DFT results

HSE06 predicts that Ni2B (space group I4/mcm) (-2% biaxial strain in the (001) plane) has a calculated Eg of 0.00 eV. When unstrained Ni2B (I4/mcm) is measured, the band gap is 0 eV (metallic, no gap).

HSE06 predicts that Ba2TiTaO6 (space group P4/mmm) (on the lattice of Ba2ZrTaO6) has a calculated Eg of 0.00 eV.